Calculated properties

Task: estimate the HISS result for interstitial hydrogen near the interfaces of SiO₂ with the two polar faces of GaN (3.6 Å into the amorphous SiO2 from interface 2, the N face, (000-1), of GaN against SiO2, bonded to 1 O at charge +1, bonded to 1 Ga at charge -1, Fermi level at the VBM of GaN, against H2 molecules) (remark: one site in one model; includes a wider rearrangement of the stack; not checked against measurements).
Answer: ΔHf (q = -1) 3.76 eV

Q: What does r2SCAN+rVV10 give for the reaction O-H* + MgCp2 → O-Mg(C5H5)* + CpH (first ligand exchange) on hydroxylated MgO(111) with 13.1 bridging OH per nm² (slab model with a 0.91 nm² lateral cell) (remark: crowded by its periodic images)?
A: The Bader net atomic charge on the reacting H atom, transition state is 0.37 e and the Bader net atomic charge on the reacting Mg atom, transition state is 1.73 e.

Task: estimate the ωB97M-V//r2SCAN+rVV10 result for CO/m-HfO₂(001) (clean surface) (undissociated, 0.95 molecules/nm²) (remark: the surface is metastable, as it has a lower form; a bond of the surface opens).
Answer: Ead (negative values indicate attraction to the surface) -1.12 eV

Task: estimate the RPBE result for the Co–vacancy pair (CoCu–VCu) in fcc Cu (in the most stable geometry along its diffusion pathway) (remark: a rival form or path lies close; the same calculation in PBEsol missed its lab check).
Answer: defect relaxation volume -4.8 Å3

Q: What does transition-state theory on HSE06//r2SCAN+rVV10 with r2SCAN+rVV10's prefactor give for Cl/α-Al₂O₃(0001) (single adatom, clean surface) (remark: the same calculation in r2SCAN+rVV10 missed its lab check on barriers)?
A: The single-path hopping rate in the most favourable direction at 25 °C is 210 s⁻¹, the single-path hopping rate in the most favourable direction at 100 °C is 24000 s⁻¹, the single-path hopping rate in the most favourable direction at 250 °C is 5e+06 s⁻¹ and the single-path hopping rate in the most favourable direction at 400 °C is 9.8e+07 s⁻¹.

Task: estimate the rev-vdW-DF2 result for the reaction SiF3CH3* → CH3* + SiF3* on Si-terminated Mo3Si(110) (remark: DFT didn't follow the whole path).
Answer: C-Si bond length in the transition state (breaking bond) 2.41 Å, rigid-slab imaginary frequency at the first-order saddle point, given as a positive number 174 1/cm, net charge on the adsorbate at the saddle point (Bader partitioning) -0.65 e and ΔZPE‡ (forward) -0.04 eV

Q: What does DFT-r2SCAN give for an O atom (bonded to 2 In and 1 Zn; 2.79 Å from the defect) at interstitial H (charge -1; as H on metal; nearest metals Ga at 1.7 Å, Zn at 1.8 Å, Zn at 2.1 Å, Zn at 3.3 Å and Ga at 3.7 Å) in InGaZnO₄ (amorphous, low density, 5.53 g/cm³) (remark: such values missed their lab check; a learned potential made the glass; usually not the lowest form at this charge; includes a lasting rearrangement of the glass)?
A: The oxygen-17 quadrupolar coupling C_Q is 4.93 MHz and the quadrupole asymmetry parameter η is 0.26.

Q: What does r2SCAN on rescaled PBEsol geometries give for a freestanding (110) thin film (t = 0.8 nm) of AlCo [Pm3̄m, No. 221] (4 layers of atoms, upper face decorated with ordered hydrogen adatoms (8.9 nm⁻²), J ∥ [001], T = 300 K) (remark: not checked against measurements)?
A: The ballistic electrical conductance per unit transverse length is 7.95 G₀/nm, the Sharvin conductance per unit cross section GSh/A is 0.772 ×10¹⁵ S/m², the area-normalized ballistic conductance relative to bulk is 1.85, the conductivity ratio σ/σ_bulk assuming equal, constant relaxation times is 1.38 and the ballistic conductance ratio G/G_clean (same crystallographic direction) is 0.877.

Task: estimate the DFT-HSE06 result for Ga substituting for Si (GaSi) in beta-Si₃N₄ (charge 0, spin 1/2, about Cs symmetry, nucleus: Si with 4 N at 1.68 to 1.76 Å, 3.48 Å from the atom with the most spin, mean of 2 alike) (remark: the isotropic part lacks core polarization).
Answer: ²⁹Si principal hyperfine coupling constant (smallest in magnitude) 3.92 MHz, median-magnitude eigenvalue of A(²⁹Si) 4.97 MHz and largest-magnitude principal value of the ²⁹Si hyperfine tensor 5.09 MHz

Task: estimate the transition-state theory on r2SCAN+rVV10 result for the reaction Ta(NMe2)5 → Ta(NMe2)4* + NMe2* (Ta(NMe2)5 = pentakis(dimethylamido)tantalum) at a full inhibitor layer of acetic acid (bound by AcOH → C2H3O2* + ½ H2; 7.6 per nm²) on clean (0001) surface of ruthenium (lateral cell area 1.57 nm², under 10 Pa of gas) (remark: not checked against measurements; a surface atom is drawn up, over an unknown barrier; from a constrained structure, not a true saddle; its electronic state is in doubt; the top may be a constrained point on the way into the layer; with estimated vibrations).
Answer: log10 of the forward prefactor in s⁻¹ at 250 °C, with the adsorbed state as the initial state 9.6 and log10 of the surface reaction rate constant relative to the adsorbed state, k in s⁻¹, T = 250 °C -45.8

Q: What does optB88-vdW on rev-vdW-DF2 geometries give for an ordered monolayer of the amine C10H6F17N (R-NH2 → RNH2*, R = 1H,1H,2H,2H-perfluorodecyl) on bare Mo(110) (2.86 molecules per nm², 1 per cell) (remark: not checked against measurements)?
A: The energy of reaction per attached molecule starting from the unfunctionalised substrate and the gas (negative if downhill) is -2.35 eV.

Q: What does PBEsol + Boltzmann transport give for MnP-type NiSi(010) with one surface Ni vacancy per cell (surface unit cell of area 114 Å²) (remark: the same calculation in r2SCAN missed its lab check on pure metals)?
A: The 1 - p (0 for a specular surface) is 0.571, the Δρ·d per surface, thick-film limit, averaged over current directions is 12.42 μΩ cm nm, the one surface's contribution to (ρ − ρ0)d in a thick film with current along [100] is 9.02 μΩ cm nm, the one surface's contribution to (ρ − ρ0)d in a thick film with current along [001] is 15.80 μΩ cm nm, the non-specular (diffuse) scattering cross section per defect is 20.2 Å² and the Δ(ρt) relative to the clean surface, per defect per nm² is 4.40 μΩ cm nm.

Task: estimate the ωB97M-V/SMD//B3LYP-D4 result for the acid-assisted hydrolytic rupture of the Si–F bond in Si(SiH₃)₃–F (a cluster mimicking halogen-etched silicon) by the H₃O⁺ ion in aqueous media (direct reaction in 1 M etchant without forming an adduct, 3 extra explicit solvent waters) (remark: this method missed its lab check; a structure keeps a stray imaginary mode; rough, as its top isn't a saddle; probably too high, as the hydronium must stay beside the bond).
Answer: activation free energy at 25 °C (largest rise from the reactants or any earlier minimum) 91.2 kJ/mol, log10 of the Eyring rate constant per bond (s⁻¹) at 25 °C and 1 M etchant -3.2 and base-10 logarithm of the second-order rate constant per bond in L/(mol·s) from the Eyring equation at 25 °C and infinite dilution -3.2

Q: What does DFT-r2SCAN give for a N interstitial (Nᵢ) in wurtzite AlN (charge +3, atom: Al with 5 N at 1.84 to 2.32 Å and 3 Al at 2.59 to 2.60 Å, 2.3 Å from the defect)?
A: The Al Bader charge q (ground state) is 2.40 e and the shift in the QTAIM atomic charge of Al from its value in the defect-free crystal is 0.00 e.

Q: What does LAK give for OsTa₂B₂ [P4/mnc, No. 128] (r2SCAN-optimized geometry)?
A: The G/A (ballistic) across (001) is 0.433 ×10¹⁵ S/m², the G/A (ballistic) across (100) is 0.405 ×10¹⁵ S/m², the G/A (ballistic) across (110) is 0.395 ×10¹⁵ S/m², the G/A (ballistic) across (101) is 0.424 ×10¹⁵ S/m² and the G/A (ballistic) across (111) is 0.419 ×10¹⁵ S/m².

Q: What does B2GP-PLYP-D3(BJ)//ωB97X-D3(BJ) give for the AlI⁺ + I + 2e⁻ channel in electron ionization of gaseous AlI₂ (remark: not checked against measurements)?
A: The minimum energy thermochemically required for the reaction at 0 K is 10.32 eV.

Q: What does PBEsol on r2SCAN geometries give for Li diffusion by exchange with a vacancy in AlRu [Pm3̄m, No. 221] (Al-substitutional, in a pair with V_Al, rich limits at Δμi = 0 or zero vacancy formation energy, whichever is reached first, without other compounds) (remark: the same calculation in r2SCAN missed its lab check; a structure wasn't relaxed in its final electronic state; an upper bound; the vacancy wasn't relaxed in its final electronic state; diffusion in real samples may be far faster)?
A: The activation energy for diffusion including vacancy formation in the ruthenium-rich limit is 5.46 eV and the activation energy for diffusion including vacancy formation in the aluminum-rich limit is 6.71 eV.

Q: What does scalar-relativistic MP2 give for a single gas-phase pair of neutral Li and Zr atoms (zero of energy at infinitely separated atoms, lowest electronic state obtained) (remark: not checked against measurements)?
A: The two-body interaction energy at 0.35 Å separation is 768.3 eV, the two-body interaction energy at 0.4 Å separation is 554.4 eV, the two-body interaction energy at 0.45 Å separation is 405.1 eV, the two-body interaction energy at 0.5 Å separation is 300.8 eV, the two-body interaction energy at 0.6 Å separation is 175.2 eV and the two-body interaction energy at 0.7 Å separation is 109.0 eV.

Task: estimate the transition-state theory on HSE06-D3(BJ)//r2SCAN+rVV10 result for the reaction O-H* + MoO2Cl2 → O-MoO2Cl* + HCl at a full inhibitor layer of ethanol (bound by EtOH + OH* → C2H5O* + H2O; 3.4 per nm²) on amorphous SiO₂ film surface with an areal OH density of 4.1/nm² (lateral cell area 1.45 nm², under 10 Pa of gas) (remark: not checked against measurements; one patch of a glass that a learned potential made; the slab has a lower form; with estimated vibrations).
Answer: log₁₀ of the net reaction rate per surface site (s⁻¹) at 250 °C, side reactions ignored -7.1, log₁₀ of the net reaction rate per surface site (s⁻¹) at 400 °C, side reactions ignored -5.8 and log₁₀ of the net reaction rate per surface site (s⁻¹) at 550 °C, side reactions ignored -4.9

Task: estimate the r2SCAN+rVV10 result for tetragonal (P42/nmc) ZrO2 with uncompensated vacancies on 1.56% of the O sites (clamped to the polar phase's (111) plane at -2% biaxial strain, in its own lowest orientation, Zr32O63 cell) (remark: not checked against measurements).
Answer: shortest pseudocubic lattice parameter 5.061 Å, middle pseudocubic lattice parameter 5.063 Å and longest pseudocubic lattice constant 5.204 Å

Q: What does CCSD(T)//ωB97X-D3(BJ) give for the gas-phase dissociative electron attachment e⁻ + AsCl2(OEt) → AsCl2 + OEt⁻ (remark: not checked against measurements)?
A: The minimum energy thermochemically required for the reaction at 0 K is 1.63 eV.

Q: What does DFT-HSE06 give for V_O defect in the interface region of a-HfO₂ on a-InGaZnO₄ (at a depth of 6.3 Å in amorphous InGaZnO₄ from interface 1, with 2 Ga and 1 In nearest neighbors, EF = E_VBM of a-InGaZnO₄, relative to molecular O₂) (remark: one site in one model; a nearby site is lower; a lower state of another sort isn't counted; not converged with the cell's size; a lower structure may be missing; not checked against measurements)?
A: The ΔHf (q = +2) is -1.16 eV.

Q: What does r2SCAN+rVV10//rev-vdW-DF2 give for SiIN(C(CH₃)(NCH₃))(CH₃)* → SiN(C(CH₃)(NCH₃))(CH₃)* + I* on the Si-terminated IrSi(011) surface (b < a < c) (remark: not checked against measurements)?
A: The reaction energy at infinite separation of the adsorbed species is -0.04 eV.

Q: What does r2SCAN on r2SCAN+rVV10 geometries give for a free-standing (112) film of 8 cation layers cut from tetragonal (P42/nmc) Hf0.5Zr0.5O2 (indexed on a 3.6 × 3.6 × 5.2 Å cell, Hf and Zr in alternate planes, with 2 H2O taken up on each face per 37 Å² cell) (remark: not checked against measurements; it may have no barrier to the lower form; sensitive to the arrangement of H; only metastable)?
A: The size of the vacuum-level shift from one face to the other is 0.00 eV.

Task: estimate the r2SCAN+rVV10 result for GaN (wurtzite), Sc content 25% of cation sites (film orientation (0001), +3% biaxial strain, Ga₃₆Sc₁₂N₄₈ simulation cell, one quasi-random structure).
Answer: ρ 5.204 g/cm³, effective polar phonon frequency normal to the c axis 506 1/cm and effective polar phonon frequency for E ∥ c 431 1/cm

Q: What does PBE0-D3(BJ)//ωB97X-D3(BJ) give for gaseous CoCl(CO)2 (name: dicarbonylchlorocobalt) (remark: not checked against measurements)?
A: The vertical ionization energy is 9.02 eV, the adiabatic ionisation energy is 8.63 eV, the vertical electron affinity is 1.40 eV, the adiabatic electron affinity (AEA) is 1.76 eV and the negative-ion vertical detachment energy is 2.02 eV.

Task: estimate the r2SCAN-D4/SMD//B3LYP-D4 with no outer waters result for the aqueous equilibrium [Cu(H2O)6]²⁺ + C3H6NO2⁻ ⇌ [Cu(C3H6NO2)(H2O)4]⁺ + 2 H2O (ligand, in any protonation state: L-alaninate) (remark: the same calculation in ωB97M-V/SMD missed its lab check; the method's mean absolute error on like measurements is 8.8 log units).
Answer: binding constant expressed as log10 K at 25 °C 20.8

Task: estimate the r2SCAN+rVV10//rev-vdW-DF2 result for AlF₃(ads) → AlF₂(ads) + F(ads) on Al-terminated Al₃Ti(110) (remark: the same calculation in rev-vdW-DF2 missed its lab check).
Answer: activation energy (Ea) relative to the adsorbed reactant state 0.78 eV and apparent activation barrier, referenced to the gas-phase reactant -1.63 eV

Q: What does DFT-PBEsol give for a substitutional manganese atom in diamond (C) (charge state -1) (remark: from a small supercell, whose images affect the defect strongly)?
A: The Mn self-force constant (same in all directions) is 44.6 eV/Å².

Task: estimate the optB88-vdW//rev-vdW-DF2 result for CH₃C(CH)(CH₃)N adsorbed on the Si-terminated (101̄1) surface of hexagonal MoSi₂ (remark: the same calculation in rev-vdW-DF2 missed its lab check).
Answer: E_form (ref. CH₄(g), NH₃(g), H₂(g)) 2.46 eV

Task: estimate the rev-vdW-DF2 result for W(C₂H₅)F* → W(C₂H₅)* + F* on W(110).
Answer: W-F bond length in the transition state (breaking bond) 3.07 Å, rigid-slab imaginary frequency at the first-order saddle point, given as a positive number 169 1/cm, net charge on the adsorbate at the saddle point (Bader partitioning) -0.86 e and ΔZPE‡ (forward) -0.02 eV

Q: What does RPBE//rev-vdW-DF2 give for the surface step CH₂C(CH₂)CCH(ads) → CH₂C(CH)CCH(ads) + H(ads) on CsCl-structured RuSi(110) with mixed Ru/Si termination?
A: The activation energy (Ea) relative to the adsorbed reactant state is 0.72 eV.